Crystal & Symmetry & Functional & Result \\
\hline
BaMo2O8Rb2 & R-3m, rhombohedral & r²SCAN + spin-orbit coupling & hole-band spin splitting 0.00 meV; valence-band spin-splitting coefficient α 0.00 eV Å; conduction-electron spin splitting 0.00 meV; conduction-band spin-splitting coefficient α 0.00 eV Å \\
C15H13Br2MnN3 & P-1 & r²SCAN+rVV10 & energy above the hull (EAH) 176 meV per atom; cohesive energy Ec 5.03 eV per atom; volumetric mass density 1.99 g/cm3 \\
NbTaTiZr & F-43m, cubic & r²SCAN & magnitude of ms(Zr) with SOC 0.21 μ_B; magnitude of ms(Ti) with SOC 1.12 μ_B; magnitude of ms(Ta) with SOC 0.22 μ_B; magnitude of ms(Nb) with SOC 0.48 μ_B; total spin moment M_spin with spin–orbit coupling (SOC) 1.49 μB per formula unit \\
PdSTe & C2/m, monoclinic & r²SCAN & plasma energy 4.53 eV; Fermi velocity vF (rms) 7.32 ×10⁵ m/s; resistivity–mean free path product (ρλ) 19.7 ×10⁻¹⁶ Ω m²; minimum plasma frequency 1.49 eV; ωp,max 7.44 eV; ρ0λ along the best axis 8.05 ×10⁻¹⁶ Ω m² \\
Nb5Ni & Cmmm, orthorhombic & r²SCAN & smallest niobium–niobium separation d_min 2.77 Å; nearest-neighbour Nb–Ni distance 2.77 Å \\
FeRhZr2 & P4/mmm, tetragonal & r²SCAN & mean Bader basin volume V_Bader of Zr 14.1 Å3; mean Bader basin volume V_Bader of Fe 18.1 Å3; mean Bader basin volume V_Bader of Rh 21.8 Å3 \\
CLa4S2Se & P2/m, monoclinic & r²SCAN+rVV10 & CIE 1976 lightness 48; CIELAB a* (+ red, − green) 8; b* (CIELAB color) -3; CIELAB chroma 8 \\
CsMnO2 & C2/c, monoclinic & r²SCAN+U & VB1–VB2 splitting in the spin channel of the VBM 0.00 eV \\
SSe2Tl4 & Cmcm, orthorhombic & r²SCAN+rVV10 & S 3p-band center vs. EF (occupied states) -2.79 eV \\
CaRh2Zn4 & P4_2/mnm, tetragonal & r²SCAN & average net Bader charge per Ca atom 1.40 e; average net Bader charge per Rh atom -1.00 e; average net Bader charge per Zn atom 0.15 e \\
BaCuGa3 & Cmcm, orthorhombic & r²SCAN & width of the energy range where the principal components of Re ε differ in sign 0.00 eV; mean imaginary dielectric constant ε₂ due to interband transitions at wavelengths of 800 to 2500 nm 36 \\
AlCoFe6 & Cmmm, orthorhombic & r²SCAN & average net Bader charge per Fe atom -0.16 e; average net Bader charge per Co atom -0.28 e; average net Bader charge per Al atom 1.26 e \\
Y8CSe4S3 & R-3m & r²SCAN & ΔHf -2.00 eV per atom \\
BaClFMnO4P & P2_1/c, monoclinic & r²SCAN+U & 2p orbital population per O atom (occupied states) 5.1; O 2p-band center vs. VBM (occupied states) -3.57 eV; 3p orbital population per Cl atom (occupied states) 5.7; Cl 3p-band center vs. VBM (occupied states) -1.38 eV; 2p orbital population per F atom (occupied states) 5.8; F 2p-band center vs. VBM (occupied states) -2.82 eV \\
Ca2Pd4Sn3 & Cmce, orthorhombic & r²SCAN & 4d orbital population per Pd atom (occupied states) 9.4; Pd 4d-band center vs. EF (occupied states) -3.24 eV; 5s orbital population per Sn atom (occupied states) 1.5; Sn 5s-band center vs. EF (occupied states) -7.68 eV; 5p orbital population per Sn atom (occupied states) 3.0; Sn 5p-band center vs. EF (occupied states) -3.09 eV \\
MgPa2Rb2Te6 & C2/m, monoclinic & r²SCAN+rVV10 & electron m* (∥ b) 2.9 m_0; electron effective mass me* along the a direction 2.9 m_0; electron effective mass perpendicular to the ab plane 33 m_0 \\
Al2CuFePt2Ti2 & P-4m2, tetragonal & r²SCAN & ΔHf -0.77 eV per atom \\
BHfIrRh2 & P4/mmm, tetragonal & r²SCAN & DOS at EF with SOC 0.04 per eV per atom; atomization energy per atom with SOC 6.59 eV per atom \\
scandium sesquitelluride (Sc2Te3) & R-3m, rhombohedral & r²SCAN+rVV10 & mean Bader basin volume V_Bader of Sc 12.0 Å3; mean Bader basin volume V_Bader of Te 42.0 Å3 \\
FeAl(BO3)2 & R-3 & r²SCAN+U shifted to the HSE06 gap & refractive index perpendicular to the c axis at 589 nm 1.94; refractive index nc at 589 nm 1.87 \\
Ba2YbCu4O8 & Cmmm & r²SCAN & shear modulus G 49.7 GPa; Young's modulus 131 GPa; Poisson's ratio σ 0.31; volumetric mass density 6.90 g/cm3; bulk modulus B 109 GPa; AU 2.1 \\
Cl2GeI2Tl2 & I4/mmm, tetragonal & r²SCAN+rVV10 & ΔHf -0.83 eV per atom \\
La5PS4 & I4/mmm, tetragonal & r²SCAN+rVV10 & unscreened free-carrier plasma energy ħω_p 4.90 eV; lowest unscreened intraband plasma energy over electric-field directions 4.49 eV; lowest plasmon energy 11.54 eV; localised surface plasmon Q factor (−ε1/ε2) for 633 nm light 0.12; absorptance averaged over the solar spectrum in the opaque limit 46 %; VLT (10 nm film) 76 % \\
GaMgPtTi & F-43m, cubic & r²SCAN & 4p orbital population per Ga atom (occupied states) 2.9; Ga 4p-band center vs. EF (occupied states) -3.55 eV \\